Simulation summary

r2SCAN+SOC gives orthorhombic ordered W<sub>0.5</sub>Mo<sub>0.5</sub> (space group #74) (Imma symmetry before relaxation) (remark: doubtful: it includes the strain energy of another functional's geometry) an energy of formation of 0.01 eV per atom.

GW (G0W0 from PBE) gives HfSSe (space group P3m1) a theoretical band gap of 1.29 eV.

PET-OMat-S (machine-learned potential) gives rhombohedral ordered ZnS<sub>0.2</sub>Te<sub>0.8</sub> (space group #160) (remark: without LO-TO splitting) a top optical phonon of 288 cm⁻¹.

PBE gives wolframite-type ScTaO4 (space group P2/c) (-1.5% uniaxial strain along [100], other dimensions held) an energy relative to the unstrained cell of 2.633 meV/atom and a uniaxial stress, positive in tension of -4.078 GPa.

PBEsol predicts that orthorhombic Ba<sub>2</sub>ZnSb<sub>2</sub> (space group #72) (under biaxial strain of +0.5% in the (001) plane) has an energy relative to the unstrained cell of 0.412 meV/atom and a mean in-plane stress, positive in tension of 0.407 GPa.

PBE predicts that HfZrN2 (space group C2/m) has a density of states within about 0.4 eV of the Fermi level of 0.309 states/eV per atom.

PBEsol gives monoclinic CdMnTe<sub>2</sub> (space group #8) (uniaxial strain ∥ [100]: +1.5%) (remark: doubtful) a hole mass (harmonic mean over directions) of 0.352 m_e.

revPBE predicts that CSi2O6 (space group C222) has a mean electron mass of 0.55 electron masses.

r2SCAN predicts that orthorhombic Si<sub>3</sub>GeSn<sub>2</sub> (space group #44) (uniaxial strain ∥ [001]: +0.8%) has a lattice constant a of 4.090 Å, a lattice constant b of 4.119 Å, a lattice constant c of 17.84 Å, a density of 4.358 g/cm³, a mean distance to the nearest neighbour of 2.484 Å and a shortest distance from Ge to its first shell of neighbours of 2.447 Å.

PBEsol predicts that hexagonal ordered W<sub>0.5</sub>Mo<sub>0.5</sub>C (space group #194) (under biaxial strain of -0.75% in the (0001) plane) has a volume of 10.2 Å³ per atom.

HSE06@PBE predicts that CuAu-ordered In<sub>0.5</sub>Ga<sub>0.5</sub>P (space group #115) has a theoretical band gap of 1.46 eV. When In0.5Ga0.5P (phase not stated) is measured, the band gap is 1.8 eV.

LAK predicts that monoclinic InGa<sub>6</sub>AlN<sub>8</sub> (space group #8) has a hole mass (harmonic mean over directions) of 0.671 m_e.

PET-OMat-S (machine-learned potential) gives trigonal GaAl<sub>2</sub> (space group #164) (under biaxial strain of +1.2% in the (0001) plane) a volume of 17.3 Å³ per atom.

PET-OMAD-S (machine-learned potential) gives monoclinic MgPbC<sub>2</sub>N<sub>4</sub> (space group #12) an energy of formation of -0.27 eV per atom.

PBE gives trigonal TiSSe (space group #164) a density of states at the Fermi level of 0.283 states/eV per atom.

LDA predicts that tetragonal Li<sub>6</sub>O<sub>2</sub>ClBr (space group #123) (under biaxial strain of +1% in the (001) plane) has a lowest optical phonon at the zone centre (negative if imaginary) of 113.8 cm⁻¹.

LDA gives MnP-type FeAs a largest spin moment on one atom of 1.132 μB. Experimentally, FeAs (Pnma) has an ordered moment of 0.5 μB (MnP type, for Fe, double-helical spin order).

r2SCAN gives a two-dimensional structure of SnBrI (at the lattice parameters of PbBrI) a mean electron mass of 0.31 electron masses.

SevenNet-0 (machine-learned potential) gives TiMo (space group Pm-3m) an energy of formation of -0.37 eV per atom.

PBE0 predicts that trigonal In<sub>6</sub>P<sub>3</sub>As<sub>2</sub>Sb (space group #156) (under biaxial strain of -1% in the (0001) plane) has a theoretical band gap of 0.42 eV.

rev-vdW-DF2 predicts that hexagonal SiC (space group #187) (under biaxial strain of +1.2% in the (0001) plane) (remark: doubtful) has a hole mass (harmonic mean over directions) of 0.721 m_e. Experimentally, unstrained SiC (4H, P63mc) has a hole mass of 1 m_e (density-of-states).

PET-MAD-S 1.6 (machine-learned potential) gives trigonal HgZnSSe (space group #156) (+1.6% biaxial (0001) strain at constant perpendicular cell length) a lowest optical phonon at the zone centre (negative if imaginary) of 20.94 cm⁻¹.

r2SCAN gives ZrSi2O6 (space group C222) (+2.4% biaxial strain in the (001) plane) a lattice constant a of 5.289 Å, a lattice constant b of 10.15 Å, a lattice constant c of 5.807 Å, a density of 2.592 g/cm³, a mean distance to the nearest neighbour of 1.659 Å and a shortest distance from Zr to its first shell of neighbours of 1.960 Å.

PET-MAD-S 1.6 (machine-learned potential) predicts that orthorhombic SrIrCd<sub>4</sub> (space group #51) has a volume of 23.7 Å³ per atom.